Calculated properties

Calculations on the reaction Hf(NMe2)4 → C8H23HfN4* + H* (by C-H scission; Hf(NMe2)4 = tetrakis(dimethylamido)hafnium) at a full inhibitor layer of thiophene (bound by thiophene → C4H3S* + ½ H2; 4.7 per nm²) on clean Cu(111) (1.48 nm² cell, gas at 10 Pa) with transition-state theory on optB88-vdW//r2SCAN+rVV10 (remark: not checked against measurements; a product has no bond to the surface, and might desorb; an unconfirmed saddle; assumes that the H is carried off; the inhibitors move aside, over an unknown barrier; with estimated vibrations) yield a log10 of the net rate per site in s⁻¹, ignoring competing reactions (150 °C) of -20.7, a log10 of the net rate per site in s⁻¹, ignoring competing reactions (250 °C) of -17.7 and a log10 of the net rate per site in s⁻¹, ignoring competing reactions (350 °C) of -15.7.
With transition-state theory on r2SCAN+rVV10, we obtain for the reaction aniline → NHPh* + H* (by N-H scission) on disordered RuO2 layer on Ru(0001), with 3.8 OH per nm² (a model of ruthenium's native oxide) (1.57 nm² cell, gas at 10 Pa) (remark: this method missed its lab check on sticking probabilities; one patch of a glass that a learned potential made; the product can fall back, so it assumes a further step that takes 1 s; with estimated vibrations) a log10 of the net rate per site in s⁻¹, ignoring competing reactions (150 °C) of -10.1, a log10 of the net rate per site in s⁻¹, ignoring competing reactions (250 °C) of -8.0, a log10 of the net rate per site in s⁻¹, ignoring competing reactions (350 °C) of -6.7 and a log10 of the net rate per site in s⁻¹, ignoring competing reactions (450 °C) of -7.2.
With transition-state theory on rev-vdW-DF2//r2SCAN+rVV10, we obtain for the reaction C6H17N2Si* + H2 → SiMe2(NMe2)2 + H* at a full inhibitor layer of bis(dimethylamino)dimethylsilane (bound by SiMe2(NMe2)2 → SiC6H17N2* + ½ H2; 0.7 per nm²) on bare Co(0001) (1.47 nm² cell, gas at 10 Pa) (remark: r2SCAN+rVV10 missed its lab check on layers' densities and losses; a higher saddle may lie on the way; includes a rearrangement of the surface) a log10 of the net rate per site in s⁻¹, ignoring competing reactions (150 °C) of 2.0, a log10 of the net rate per site in s⁻¹, ignoring competing reactions (250 °C) of 2.6, a log10 of the net rate per site in s⁻¹, ignoring competing reactions (350 °C) of 3.1 and a log10 of the net rate per site in s⁻¹, ignoring competing reactions (450 °C) of 3.4.
With transition-state theory on r2SCAN+rVV10, we obtain for the reaction MoCl5 → MoCl5* (between the inhibitors) at a full inhibitor layer of 1-hexyne (bound by BuCCH → C6H9* + ½ H2; 5.6 per nm²) on TiN (100), bare (1.78 nm² cell, gas at 10 Pa) (remark: not checked against measurements; from a constrained structure, not a true saddle; other bonds change too; the adsorbed precursor is ionized, so this holds only at about one per cell; the inhibitors move aside, over an unknown barrier; the product can fall back, so it assumes a further step that takes 1 s; the top may be a constrained point on the way into the layer; with estimated vibrations) a log10 of the net rate per site in s⁻¹, ignoring competing reactions (250 °C) of 1.7, a log10 of the net rate per site in s⁻¹, ignoring competing reactions (400 °C) of 1.1 and a log10 of the net rate per site in s⁻¹, ignoring competing reactions (550 °C) of -0.5.
With transition-state theory on r2SCAN+rVV10, we obtain for the reaction [C5H7O2]* + Mo(MeCp)(CO)2(NO) → [C5H7O2]Mo(MeCp)(CO)(NO)* + CO (Mo(MeCp)(CO)2(NO) = dicarbonyl(methylcyclopentadienyl)(nitrosyl)molybdenum) at a full inhibitor layer of acetylacetone (enol) (bound by Hacac → C5H7O2* + ½ H2; 3.3 per nm²) on bare Mo(110) (1.54 nm² cell, gas at 10 Pa) (remark: not checked against measurements; an unconfirmed saddle; with estimated vibrations) a log10 of the net rate per site in s⁻¹, ignoring competing reactions (150 °C) of -27.7, a log10 of the net rate per site in s⁻¹, ignoring competing reactions (250 °C) of -23.3 and a log10 of the net rate per site in s⁻¹, ignoring competing reactions (350 °C) of -20.2.
With transition-state theory on rev-vdW-DF2//r2SCAN+rVV10, we obtain for the reaction O-H* + HfCp2Cl2 → O-Hf(C5H5)2Cl* + HCl (HfCp2Cl2 = dichlorobis(cyclopentadienyl)hafnium) at a full inhibitor layer of (dimethylamino)trimethylsilane (bound by SiMe3(NMe2) + H* → SiC3H9* + C2H7N; 2.8 per nm²) on amorphous SiO2 with 4.1 OH per nm² (1.45 nm² cell, gas at 10 Pa) (remark: not checked against measurements; a higher saddle may lie on the way; one patch of a glass that a learned potential made; the slab has a lower form; with estimated vibrations) a log10 of the net rate per site in s⁻¹, ignoring competing reactions (150 °C) of -36.4, a log10 of the net rate per site in s⁻¹, ignoring competing reactions (250 °C) of -30.0 and a log10 of the net rate per site in s⁻¹, ignoring competing reactions (350 °C) of -25.7.
Calculations on the reaction Ge-H* + Ge2H6 → Ge-GeH2(GeH3)* + H2 on Ge(100)-(2×1), with one H on each dimer atom (1.28 nm² cell, gas at 10 Pa) with transition-state theory on r2SCAN+rVV10 (remark: this method missed its lab check on sticking probabilities; a lower path may exist) yield a log10 of the net rate per site in s⁻¹, ignoring competing reactions (150 °C) of -16.5, a log10 of the net rate per site in s⁻¹, ignoring competing reactions (250 °C) of -13.2, a log10 of the net rate per site in s⁻¹, ignoring competing reactions (350 °C) of -11.0 and a log10 of the net rate per site in s⁻¹, ignoring competing reactions (450 °C) of -9.4.
Calculations on the reaction [C4H9S]* + RuCp2 → C5H5* + [C4H9S]Ru(C5H5) (RuCp2 = bis(cyclopentadienyl)ruthenium) at a full inhibitor layer of butanethiol (bound by BuSH → C4H9S* + ½ H2; 5.7 per nm²) on clean Ru(0001) (1.57 nm² cell, gas at 10 Pa) with transition-state theory on rev-vdW-DF2//r2SCAN+rVV10 (remark: not checked against measurements; a higher saddle may lie on the way; an inhibitor lifts off the surface, over an unknown barrier; from a constrained structure, not a true saddle; includes a rearrangement of the surface; the top may be a constrained point on the way into the layer; with estimated vibrations) yield a log10 of the net rate per site in s⁻¹, ignoring competing reactions (150 °C) of -46.2, a log10 of the net rate per site in s⁻¹, ignoring competing reactions (250 °C) of -37.5 and a log10 of the net rate per site in s⁻¹, ignoring competing reactions (350 °C) of -31.5.
Calculations on the reaction butanal → C4H7O* + H* (by C-H scission) on clean W(110) (1.13 nm² cell, gas at 10 Pa) with transition-state theory on rev-vdW-DF2//r2SCAN+rVV10 (remark: this method missed its lab check on sticking probabilities; assumes that the H is carried off) yield a log10 of the net rate per site in s⁻¹, ignoring competing reactions (150 °C) of 4.5, a log10 of the net rate per site in s⁻¹, ignoring competing reactions (250 °C) of 4.4, a log10 of the net rate per site in s⁻¹, ignoring competing reactions (350 °C) of 4.4 and a log10 of the net rate per site in s⁻¹, ignoring competing reactions (450 °C) of 4.4.
Calculations on the reaction [C2H5O]* + Ru(EtCp)2 → EtCp* + [C2H5O]Ru(EtCp) (Ru(EtCp)2 = bis(ethylcyclopentadienyl)ruthenium) at a full inhibitor layer of ethanol (bound by EtOH + OH* → C2H5O* + H2O; 5.4 per nm²), less one molecule per cell, on amorphous Al2O3 surface bearing 7.2 OH groups per nm² (1.11 nm² cell, gas at 10 Pa) with transition-state theory on rev-vdW-DF2//r2SCAN+rVV10 (remark: not checked against measurements; a higher saddle may lie on the way; from a constrained structure, not a true saddle; one patch of a glass that a learned potential made; the products lie above the transition state; the slab has a lower form; with estimated vibrations) yield a log10 of the net rate per site in s⁻¹, ignoring competing reactions (150 °C) of -44.7, a log10 of the net rate per site in s⁻¹, ignoring competing reactions (250 °C) of -36.6 and a log10 of the net rate per site in s⁻¹, ignoring competing reactions (350 °C) of -31.1.
Calculations on the reaction HfCl4 → HfCl3* + Cl* at a full inhibitor layer of aniline (bound by aniline + OH* → C6H6N* + H2O; 3.6 per nm²), less one molecule per cell, on native cobalt oxide, modelled as wurtzite CoO(0001) with 5.7 bridging OH/nm² (1.40 nm² cell, gas at 10 Pa) with transition-state theory on optB88-vdW//r2SCAN+rVV10 (remark: not checked against measurements; the product can fall back, so it assumes a further step that takes 1 s; this method nearly closes the oxide's gap; with estimated vibrations) yield a log10 of the net rate per site in s⁻¹, ignoring competing reactions (150 °C) of -0.3, a log10 of the net rate per site in s⁻¹, ignoring competing reactions (250 °C) of 0.0 and a log10 of the net rate per site in s⁻¹, ignoring competing reactions (350 °C) of 0.2.
With transition-state theory on rev-vdW-DF2//r2SCAN+rVV10, we obtain for the reaction [C6H6N]* + HfCl4 → Cl* + [C6H6N]HfCl3 at a full inhibitor layer of aniline (bound by aniline → C6H6N* + H*; 4.5 per nm²), less one molecule per cell, on clean C54-TiSi2(001) surface (1.57 nm² cell, gas at 10 Pa) (remark: not checked against measurements; from a constrained structure, not a true saddle; the products lie above the transition state; the slab has a lower form; with estimated vibrations) a log10 of the net rate per site in s⁻¹, ignoring competing reactions (150 °C) of -1.3, a log10 of the net rate per site in s⁻¹, ignoring competing reactions (250 °C) of -1.2 and a log10 of the net rate per site in s⁻¹, ignoring competing reactions (350 °C) of -1.1.
Calculations on the reaction MoO2Cl2 → MoO2Cl* + Cl* at a full inhibitor layer of butylphosphonic acid (bound by BuPO3H2 + OH* → PC4H10O3* + H2O; 3.3 per nm²) on amorphous HfO2 surface bearing 6.7 OH groups per nm² (1.19 nm² cell, gas at 10 Pa) with transition-state theory on rev-vdW-DF2//r2SCAN+rVV10 (remark: not checked against measurements; an unconfirmed saddle; one patch of a glass that a learned potential made; the product can fall back, so it assumes a further step that takes 1 s; with estimated vibrations) yield a log10 of the net rate per site in s⁻¹, ignoring competing reactions (250 °C) of -9.4, a log10 of the net rate per site in s⁻¹, ignoring competing reactions (400 °C) of -10.4 and a log10 of the net rate per site in s⁻¹, ignoring competing reactions (550 °C) of -11.0.
Calculations on the reaction Mo(CO)6 → MoC6O6* (in which the surface's Si-N bond parts) on amorphous Si3N4 with 4.3 × 10¹⁴ F/cm² and 4.3 × 10¹⁴ NH/cm² (1.16 nm² cell, gas at 10 Pa) with transition-state theory on optB88-vdW//r2SCAN+rVV10 (remark: r2SCAN+rVV10 missed its lab check on sticking probabilities; its edge-sharing tetrahedra may be unusually reactive; one patch of a glass that a learned potential made; the slab has a lower form; with estimated vibrations) yield a log10 of the net rate per site in s⁻¹, ignoring competing reactions (150 °C) of -16.8, a log10 of the net rate per site in s⁻¹, ignoring competing reactions (250 °C) of -13.6, a log10 of the net rate per site in s⁻¹, ignoring competing reactions (350 °C) of -11.3 and a log10 of the net rate per site in s⁻¹, ignoring competing reactions (450 °C) of -10.0.
Calculations on the reaction O-H* + Ru(tmm)(CO)3 → O-Ru(CO)3(tmm·H)* (Ru(tmm)(CO)3 = tricarbonyl(trimethylenemethane)ruthenium) at a full inhibitor layer of (dimethylamino)trimethylsilane (bound by SiMe3(NMe2) + H* → SiC3H9* + C2H7N; 3.0 per nm²) on hydroxylated monoclinic ZrO2(-111), with 4.5 bridging OH per nm² (1.33 nm² cell, gas at 10 Pa) with transition-state theory on HSE06-D3(BJ)//r2SCAN+rVV10 (remark: not checked against measurements; from a constrained structure, not a true saddle; the final products' energy is unknown; with estimated vibrations) yield a log10 of the net rate per site in s⁻¹, ignoring competing reactions (150 °C) of -46.3, a log10 of the net rate per site in s⁻¹, ignoring competing reactions (250 °C) of -37.5 and a log10 of the net rate per site in s⁻¹, ignoring competing reactions (350 °C) of -31.6.
With transition-state theory on HSE06-D3(BJ)//r2SCAN+rVV10, we obtain for the reaction MoF6 → MoF5* + F* on Cu2O(100) with a bridging OH density of 5.6 nm⁻², as a model of the native oxide on Cu (1.43 nm² cell, gas at 10 Pa) (remark: r2SCAN+rVV10 missed its lab check on sticking probabilities; a spin crossing wasn't calculated; a structure isn't fully relaxed; an electron probably moves on adsorption; its electronic state is in doubt; the adsorbed molecule is an ion; the product can fall back, so it assumes a further step that takes 1 s; with estimated vibrations) a log10 of the net rate per site in s⁻¹, ignoring competing reactions (150 °C) of -5.7, a log10 of the net rate per site in s⁻¹, ignoring competing reactions (250 °C) of -4.9, a log10 of the net rate per site in s⁻¹, ignoring competing reactions (350 °C) of -4.7 and a log10 of the net rate per site in s⁻¹, ignoring competing reactions (450 °C) of -5.5.
With transition-state theory on ωB97M-V//r2SCAN+rVV10, we obtain for the reaction Si-H* + BuSH → Si-SBu* + H2 (BuSH = butanethiol) on Si(100)-(2×1), with one H on each dimer atom (1.18 nm² cell, gas at 10 Pa) (remark: r2SCAN+rVV10 missed its lab check on sticking probabilities; with estimated vibrations) a log10 of the net rate per site in s⁻¹, ignoring competing reactions (150 °C) of -18.6, a log10 of the net rate per site in s⁻¹, ignoring competing reactions (250 °C) of -15.1, a log10 of the net rate per site in s⁻¹, ignoring competing reactions (350 °C) of -12.8 and a log10 of the net rate per site in s⁻¹, ignoring competing reactions (450 °C) of -11.0.
Calculations on the reaction NH2* + aniline → NHPh* + NH3 on amorphous Si2N2O substrate exposing 1.7 NH2, 3.4 OH and 3.4 NH sites per square nanometer (1.18 nm² cell, gas at 10 Pa) with transition-state theory on rev-vdW-DF2//r2SCAN+rVV10 (remark: this method missed its lab check on sticking probabilities; a lower path may exist; its edge-sharing tetrahedra may be unusually reactive; one patch of a glass that a learned potential made; the slab has a lower form) yield a log10 of the net rate per site in s⁻¹, ignoring competing reactions (150 °C) of -11.4, a log10 of the net rate per site in s⁻¹, ignoring competing reactions (250 °C) of -9.6, a log10 of the net rate per site in s⁻¹, ignoring competing reactions (350 °C) of -8.3 and a log10 of the net rate per site in s⁻¹, ignoring competing reactions (450 °C) of -7.3.
Calculations on the reaction C3H9OSi* + H2 → C3H10OSi + H* at a full inhibitor layer of (dimethylamino)trimethylsilane (bound by SiMe3(NMe2) + H* → SiC3H9* + C2H7N; 3.9 per nm²) on amorphous Ta2O5 surface bearing 4.7 OH groups per nm² (1.27 nm² cell, gas at 10 Pa) with transition-state theory on r2SCAN+rVV10 (remark: this method missed its lab check on layers' densities and losses; one patch of a glass that a learned potential made; the loss may only thin the layer; the slab has a lower form) yield a log10 of the net rate per site in s⁻¹, ignoring competing reactions (150 °C) of -17.3, a log10 of the net rate per site in s⁻¹, ignoring competing reactions (250 °C) of -13.1, a log10 of the net rate per site in s⁻¹, ignoring competing reactions (350 °C) of -10.6 and a log10 of the net rate per site in s⁻¹, ignoring competing reactions (450 °C) of -8.7.
Calculations on the reaction MoOCl4 → MoOCl3* + Cl* on bare Pt(111) (1.07 nm² cell, gas at 10 Pa) with transition-state theory on r2SCAN+rVV10 (remark: this method missed its lab check on sticking probabilities; an upper limit; its electronic state is in doubt; no saddle was found) yield a log10 of the net rate per site in s⁻¹, ignoring competing reactions (150 °C) of 4.2, a log10 of the net rate per site in s⁻¹, ignoring competing reactions (250 °C) of 4.2, a log10 of the net rate per site in s⁻¹, ignoring competing reactions (350 °C) of 4.1 and a log10 of the net rate per site in s⁻¹, ignoring competing reactions (450 °C) of 4.1.